- ordered In0.625Ga0.375P in #8, neutral In vacancy (V_In) (site 3 of 5), 32-atom cell, from the pure elements: HSE06 hybrid DFT (remark: doubtful: it includes the strain energy of another functional's geometry) formation enthalpy 5.1 eV
- Ti3C2As in #194, neutral native As interstitial (As_i), 48-atom cell, from the pure elements: r2SCAN+D3(BJ) (remark: doubtful: it includes the strain energy of another functional's geometry) formation enthalpy 4.9 eV
- Ba2YAuO6 in Fm-3m, neutral Y vacancy, 40-atom cell, from the pure elements: DFT-LDA (remark: doubtful: it includes the strain energy of another functional's geometry) formation enthalpy 13.1 eV
- YRh2As2 in #129, neutral native Rh interstitial (Rh_i), 30-atom cell, from the pure elements: PET-OMAD-S (machine-learned potential) formation enthalpy 1.5 eV
- SnGe3Te4 in Pm, neutral Ge vacancy (site 3 of 3), 32-atom cell, from the pure elements: r2SCAN+rVV10 formation enthalpy 0.2 eV
- Ca6Zn5Sn in Immm, neutral C interstitial, 24-atom cell, from the pure elements: BEEF-vdW (remark: doubtful: it includes the strain energy of another functional's geometry) formation enthalpy 1.2 eV
- SrRu2BGe2 in #123, neutral interstitial C atom (C_i), 24-atom cell, from the pure elements: PET-OMAD-S (machine-learned potential) formation enthalpy 2.5 eV
- Y6Ge2SbSe3 in #2, neutral Ge vacancy (V_Ge), 36-atom cell, from the pure elements: rMS-RPBEl (remark: doubtful: it includes the strain energy of another functional's geometry) formation enthalpy 2.6 eV